First-principles data

Ti₆CoGa₂ [P6̄2m], neutral vacant Ti site (Va_{Ti}) (14-fold site), 27 atoms per supercell; DFT (PBEsol); DOS within ~0.4 eV of EF 1.171 states/eV per atom
Ba₃LaAg₄ [P4/mmm], (110)-oriented surface, 5.6 Å thick; HSE06 hybrid DFT; theoretical energy band gap 0.00 eV
Nb₂Mo₂CN₃ [P2/m]; r²SCAN+rVV10; DOS within ~0.2 eV of EF 0.253 states/eV per atom
AgIn₅S₄Se₄ [P4̄2m]; MS1; theoretical largest energy gap near the Fermi level 0.695 eV; theoretical energy gap between occupied and unoccupied states 0.695 eV
Sc₂SbS [R3m], (112̄0)-oriented surface, 7.4 Å thick; HSE06 hybrid DFT (remark: doubtful); theoretical energy band gap 0.23 eV
Rb2CuTaSe4 [Fddd], (010) surface, 6.9 Å film; DFT (PBEsol); γ_surf 0.21 J/m^2
Hf₅ZnSb₃ [P6₃/mcm]; r2SCAN meta-GGA; DOS within ~0.4 eV of EF 0.428 states/eV per atom
Ba2LaNbO6 [C2/m], Pb substituting for Nb, 1 in 4; DFT-LDA; total magnetic moment per cell 1 Bohr magnetons; maximum atom-resolved spin moment 0.118 Bohr magnetons
UO2F2 [R-3m], sheet, 1 layer; SOGGA; valence band maximum below the vacuum level 8.69 eV
Pd₅Au [C2/m], (100)-oriented surface, 4.5 Å thick; MACE-MPA-0 (machine-learned potential); γ_surf 1.23 J/m^2
Nb3Ir [Pm-3n], Ga substituting for Ir, 12.5% Ga; DFT (PBEsol); DOS within ~0.4 eV of EF 0.792 states/eV per atom
YSc4Ir5 [P4/mmm], neutral Sc-on-Y antisite, 40-atom cell; DFT (PBEsol); theoretical energy gap between occupied and unoccupied states 0.000 eV